Simulation summary

- MgZn2Se3 (P3m1): r²SCAN calculated largest energy gap near the Fermi level 2.113 eV, calculated highest occupied to lowest unoccupied eigenvalue gap 2.113 eV